Calculated properties

formula & space group & functional & theoretical density [g/cm³] & energy above the convex hull of competing phases [meV/atom] & cohesive energy E_c [eV atom⁻¹] \\
\hline
tetragonal LiMgAlF6 & #102 & r²SCAN & 3.18 & -11 & 5.07 \\